DFT results

PdPt7 (space group Fm-3m) by DFT (PBEsol) → logarithmic average phonon frequency ω_log 11.3 meV, intrinsic London penetration depth 30 nm, ξ0 (clean limit) 637 nm, electron–phonon coupling constant times mean square phonon energy 83 meV²
CaLa3P2Se2 (space group R-3m) by DFT (PBEsol) → logarithmic average phonon frequency ω_log 18.7 meV, electron–phonon coupling constant times mean square phonon energy 64 meV²
LiPd2H2 (space group I4/mmm) by DFT (PBEsol) → logarithmic average phonon frequency ω_log 35.3 meV, intrinsic London penetration depth 42 nm, ξ0 (clean limit) 4967 nm, superconducting gap anisotropy on the Fermi surface 160 %, electron–phonon coupling constant times mean square phonon energy 1506 meV²
pyrite-type platinum dibismuthide by DFT (PBEsol) → logarithmic average phonon frequency ω_log 8.4 meV, electron–phonon coupling constant times mean square phonon energy 27 meV²
HfTaMo (space group Imma) by DFT (PBEsol) → logarithmic average phonon frequency ω_log 14.5 meV, intrinsic London penetration depth 51 nm, ξ0 (clean limit) 832 nm, electron–phonon coupling constant times mean square phonon energy 123 meV², depairing current density Jd of the defect-free crystal 5 MA/cm²
Sc2InC (space group R-3m) by DFT (PBEsol) → logarithmic average phonon frequency ω_log 14.2 meV, electron–phonon coupling constant times mean square phonon energy 154 meV²
TiSi (titanium monosilicide) (space group Cmcm) by DFT (PBEsol) → logarithmic average phonon frequency ω_log 29.2 meV, electron–phonon coupling constant times mean square phonon energy 162 meV²
MgZrHg6 (space group Fm-3m) by DFT (PBEsol) → logarithmic average phonon frequency ω_log 7.0 meV, intrinsic London penetration depth 52 nm, ξ0 (clean limit) 507 nm, superconducting gap anisotropy on the Fermi surface 53 %, electron–phonon coupling constant times mean square phonon energy 53 meV²
ThSi2-type yttrium disilicide by DFT (PBEsol) → logarithmic average phonon frequency ω_log 15.8 meV, intrinsic London penetration depth 47 nm, ξ0 (clean limit) 116 nm, superconducting gap anisotropy on the Fermi surface 25 %, electron–phonon coupling constant times mean square phonon energy 436 meV²
Sr2Hg (space group I4/mmm) by DFT (PBEsol) → logarithmic average phonon frequency ω_log 6.4 meV, electron–phonon coupling constant times mean square phonon energy 16 meV²
Ti2O3F (space group P4/mmm) by DFT (PBEsol) → logarithmic average phonon frequency ω_log 39.3 meV, electron–phonon coupling constant times mean square phonon energy 662 meV²
PdSe2 (palladium diselenide) (space group Pnnm) by DFT (PBEsol) → logarithmic average phonon frequency ω_log 10.8 meV, intrinsic London penetration depth 64 nm, ξ0 (clean limit) 68 nm, superconducting gap anisotropy on the Fermi surface 32 %, electron–phonon coupling constant times mean square phonon energy 163 meV²
SrTl (space group Pm-3m) by DFT (PBEsol) → logarithmic average phonon frequency ω_log 4.9 meV, intrinsic London penetration depth 46 nm, ξ0 (clean limit) 726 nm, electron–phonon coupling constant times mean square phonon energy 29 meV²
Ti4PbC2Bi (space group P-6m2) by DFT (PBEsol) → logarithmic average phonon frequency ω_log 23.3 meV, electron–phonon coupling constant times mean square phonon energy 416 meV²
Ra2Pt (space group P63mc) by DFT (PBEsol) → logarithmic average phonon frequency ω_log 5.2 meV, electron–phonon coupling constant times mean square phonon energy 6 meV²
LaAuSi (space group I41md) by DFT (PBEsol) → logarithmic average phonon frequency ω_log 12.0 meV, intrinsic London penetration depth 85 nm, ξ0 (clean limit) 74 nm, superconducting gap anisotropy on the Fermi surface 66 %, electron–phonon coupling constant times mean square phonon energy 174 meV²
NbS (niobium monosulfide) (space group P-6m2) by DFT (PBEsol) → logarithmic average phonon frequency ω_log 24.4 meV, intrinsic London penetration depth 39 nm, ξ0 (clean limit) 176 nm, superconducting gap anisotropy on the Fermi surface 76 %, electron–phonon coupling constant times mean square phonon energy 468 meV²
ScHfBeAl3 (space group R-3m) by DFT (PBEsol) → logarithmic average phonon frequency ω_log 24.2 meV, intrinsic London penetration depth 76 nm, ξ0 (clean limit) 1580 nm, electron–phonon coupling constant times mean square phonon energy 306 meV²
RaBaAu (space group R3m) by DFT (PBEsol) → logarithmic average phonon frequency ω_log 4.9 meV, electron–phonon coupling constant times mean square phonon energy 12 meV²
Nb2RuH (space group I4/mcm) by DFT (PBEsol) → logarithmic average phonon frequency ω_log 15.2 meV, intrinsic London penetration depth 73 nm, ξ0 (clean limit) 17 nm, superconducting gap anisotropy on the Fermi surface 47 %, electron–phonon coupling constant times mean square phonon energy 608 meV²
Th2Ni2SnBi (space group P-4m2) by DFT (PBEsol) → logarithmic average phonon frequency ω_log 10.3 meV, intrinsic London penetration depth 82 nm, ξ0 (clean limit) 1183 nm, electron–phonon coupling constant times mean square phonon energy 61 meV²
ZrNb2 (space group I4/mmm) by DFT (PBEsol) → logarithmic average phonon frequency ω_log 13.3 meV, intrinsic London penetration depth 52 nm, ξ0 (clean limit) 12 nm, superconducting gap anisotropy on the Fermi surface 28 %, electron–phonon coupling constant times mean square phonon energy 328 meV²
Sc3AlB (space group Pm-3m) by DFT (PBEsol) → logarithmic average phonon frequency ω_log 21.5 meV, intrinsic London penetration depth 104 nm, ξ0 (clean limit) 20 nm, superconducting gap anisotropy on the Fermi surface 51 %, electron–phonon coupling constant times mean square phonon energy 682 meV²
La4Th (space group R-3m) by DFT (PBEsol) → logarithmic average phonon frequency ω_log 6.7 meV, intrinsic London penetration depth 69 nm, ξ0 (clean limit) 14 nm, superconducting gap anisotropy on the Fermi surface 21 %, electron–phonon coupling constant times mean square phonon energy 99 meV²
CrB-type YGe (space group Cmcm) by DFT (PBEsol) → logarithmic average phonon frequency ω_log 16.9 meV, electron–phonon coupling constant times mean square phonon energy 93 meV²
Li3In (space group Fm-3m) by DFT (PBEsol) → logarithmic average phonon frequency ω_log 12.2 meV, intrinsic London penetration depth 37 nm, ξ0 (clean limit) 760 nm, superconducting gap anisotropy on the Fermi surface 26 %, electron–phonon coupling constant times mean square phonon energy 252 meV²
ZrNbAs (space group I4/mmm) by DFT (PBEsol) → logarithmic average phonon frequency ω_log 15.2 meV, intrinsic London penetration depth 60 nm, ξ0 (clean limit) 197 nm, superconducting gap anisotropy on the Fermi surface 98 %, electron–phonon coupling constant times mean square phonon energy 190 meV²
ReGa4 (space group Im-3m) by DFT (PBEsol) → logarithmic average phonon frequency ω_log 11.8 meV, intrinsic London penetration depth 64 nm, ξ0 (clean limit) 130 nm, superconducting gap anisotropy on the Fermi surface 49 %, electron–phonon coupling constant times mean square phonon energy 140 meV²
Pd2AgH2 (space group I4/mmm) by DFT (PBEsol) → logarithmic average phonon frequency ω_log 41.6 meV, intrinsic London penetration depth 42 nm, ξ0 (clean limit) 191 nm, superconducting gap anisotropy on the Fermi surface 105 %, electron–phonon coupling constant times mean square phonon energy 1428 meV²
TaIrZn (space group Cmcm) by DFT (PBEsol) → logarithmic average phonon frequency ω_log 11.1 meV, intrinsic London penetration depth 57 nm, ξ0 (clean limit) 116 nm, superconducting gap anisotropy on the Fermi surface 102 %, electron–phonon coupling constant times mean square phonon energy 127 meV², thermodynamic critical magnetic field at 0 K 38 mT
Lu2RhIr (space group P4/mmm) by DFT (PBEsol) → logarithmic average phonon frequency ω_log 10.5 meV, electron–phonon coupling constant times mean square phonon energy 15 meV²
HfVSi (space group P4/nmm) by DFT (PBEsol) → logarithmic average phonon frequency ω_log 22.0 meV, electron–phonon coupling constant times mean square phonon energy 200 meV²